Calculated properties

formula & symmetry & functional & remark & result \\
\hline
KNaMg$_2$Bi$_2$ & No. 99 & r2SCAN+SOC & - & energy of formation -0.54 eV per atom \\
Hf$_2$VC & No. 194 & PET-OMat-S (machine-learned potential) & without LO-TO splitting & top optical phonon 594 cm⁻¹ \\